Computed values

* trigonal tellurium [P3_121], (0001) face, 10.0 Å thick layer: LDA specific surface energy 0.57 J m-2
* orthorhombic CoRu [Cmcm]: PBEsol volume per atom 11.7 Å^3/atom
* triclinic Hf2ZrSi3N8 [P1], neutral Si on the Hf site (site 1 of 2), 28-atom simulation cell, with respect to the elemental phases: r²SCAN (remark: doubtful: it includes the strain energy of another functional's geometry) formation enthalpy 2.56 eV
* RuCoNiGe6 [P3m1], In substituting for Ge (next to 1 Co, 6 Ge and 3 Ru), 1 in 24: optB88-vdW electronic density of states near the Fermi level (within about 0.4 eV) 0.430 states/eV per atom
* orthorhombic ScNbSi2 [Pmc2_1]: PET-OMAD-S (machine-learned potential) volume per atom 16.0 Å^3/atom
* tetragonal zirconium silicon sulfide [P4/nmm], neutral S-site vacancy, 24-atom simulation cell, with respect to the elemental phases: PET-OMat-S+D3(BJ) (machine-learned potential) formation enthalpy 4.04 eV
* Sn2S3Se [P3m1], Sb substituting for Se, 1 in 4: PBE+D3(BJ) calculated highest occupied to lowest unoccupied eigenvalue gap 0.000 eV
* tetragonal CuMnAs [P4/nmm], (100) face, 8.9 Å thick layer: PBEsol (remark: not the ground state) work function φ 4.49 eV
* rhombohedral ordered In0.5Ga0.5S0.5Se0.5 [R3m], substitutional Cl on the S site (next to 3 In), 1 out of 8: rev-vdW-DF2 (remark: doubtful) calculated largest energy gap near the Fermi level 0.460 eV
* TaNbRu2 [P4/mmm], (110) surface, 8.5 Å film: PET-MAD-S 1.6 (machine-learned potential) specific surface energy 2.63 J m-2
* monoclinic LaYNb2O8 [P2]: MACE-MPA-0 (machine-learned potential) elastic-constant Debye temperature T_D 441.2 K
* monoclinic BaHgPb [C2/m], (001) face, 6.1 Å thick layer: PBEsol mean nearest-neighbour distance 3.191 Å, distance between the top and bottom atomic planes of the slab 3.739 Å, shortest interatomic distance 3.036 Å
* L10 FeNi, (110) face, 7.0 Å thick layer: r²SCAN electronic density of states near the Fermi level (within about 0.2 eV) 0.910 states/eV per atom, degree of spin polarisation around E_F -69.29 %, largest atomic spin magnetic moment 3.148 μ_B
* CuAu-type MgIn, (110) face, 6.9 Å thick layer: MACE-MPA-0 (machine-learned potential) specific surface energy 0.50 J m-2
* orthorhombic Zr2GaBi [Amm2], (010) face, 5.9 Å thick layer: PBEsol work function φ 3.87 eV
* tetragonal LuNi4As2 [P4_2/mnm], (001) face, 3.7 Å thick layer: PBEsol work function φ 4.46 eV